HISS gives defect complex of an oxygen vacancy and an added fluorine atom near the a-ZrO2/a-Al2O3 heterointerface (at a depth of 0.1 Å in amorphous Al2O3 from interface 1) (remark: one site in one model; includes a wider rearrangement of the stack; a lower structure may be missing; not checked against measurements) a passivation energy with respect to molecular F2 for EF at midgap of amorphous ZrO2 (exothermic < 0) of -4.26 eV and a passivation reaction energy at the midgap Fermi level of amorphous ZrO2, HF consumed and 1/2 H2 formed (negative if exothermic) of -1.22 eV.